DFT results

rhombohedral Ge₇Sb (space group R3m) was studied in PET-OMat-S (machine-learned potential), where its maximum zone-centre phonon frequency ω_max of the modelled cell equals 156.7 1/cm.
monoclinic PtNiMn₂S₄O₁₆ (space group C2/m) was studied in DFT-PBEsol, where its maximum zone-centre phonon frequency ω_max of the modelled cell equals 1206 1/cm and its largest local spin magnetic moment μ_spin equals 4.431 μB.
Within MACE-MPA-0 (machine-learned potential), monoclinic AuAgRh₂P₄O₁₆ (space group C2/m) is found to have a maximum zone-centre phonon frequency ω_max of the modelled cell of 960.9 1/cm.
orthorhombic Sn₂Pb₂SeSTe₂ (space group Pmm2) was studied in PET-OMAD-S (machine-learned potential), where its maximum zone-centre phonon frequency ω_max of the modelled cell equals 160.6 1/cm.
orthorhombic Mg₂SrBa₃S₄Br₄ (space group Amm2) was studied in PET-MAD-S 1.6 (machine-learned potential), where its maximum zone-centre phonon frequency ω_max of the modelled cell equals 373.3 1/cm and its Ba₂MgS₂Br₂–Sr₂MgS₂Br₂ mixing energy (I4/mmm endmembers as reference) equals 1.732 meV/atom.
Within PET-OMat-S+D3(BJ) (machine-learned potential), tetragonal TiRb₂Br₄Cl₂ (space group I4/mmm) is found to have a maximum zone-centre phonon frequency ω_max of the modelled cell of 334.6 1/cm and a Rb₂TiBr₆–Rb₂TiCl₆ mixing energy (Fm3̄m endmembers as reference) of 2.226 meV/atom.
orthorhombic CdNaRbTeSe (space group Ama2) was studied in SevenNet-0 (machine-learned potential), where its maximum zone-centre phonon frequency ω_max of the modelled cell equals 169.3 1/cm and its RbNaCdTe₂–RbNaCdSe₂ mixing energy (P2/m endmembers as reference) equals 2.476 meV/atom.
Within SevenNet-0+D3(BJ) (machine-learned potential), trigonal Ag₃Sc₂YS₆ (space group P31m) is found to have a maximum zone-centre phonon frequency ω_max of the modelled cell of 329.6 1/cm and an YAgS₂–ScAgS₂ mixing energy (P3m1 endmembers as reference) of -1.840 meV/atom.
Within DFT-PBEsol, orthorhombic Pb₆Te₃SeS₂ (space group Pmmm) is found to have a maximum zone-centre phonon frequency ω_max of the modelled cell of 197.3 1/cm.
Ru2Ni3Al2Si3 (space group Amm2) was studied in MACE-MPA-0 (machine-learned potential), where its maximum zone-centre phonon frequency ω_max of the modelled cell equals 382.8 1/cm.
orthorhombic SnScGe₂ (space group Cmcm) was studied in PET-MAD-S 1.6 (machine-learned potential), where its maximum zone-centre phonon frequency ω_max of the modelled cell equals 240.7 1/cm.
La2AlGaO6 (space group P21/c) was studied in DFT-r2SCAN, where its maximum zone-centre phonon frequency ω_max of the modelled cell equals 745.5 1/cm and its LaGaO₃–LaAlO₃ mixing energy (Pnma endmembers as reference) equals 4.150 meV/atom.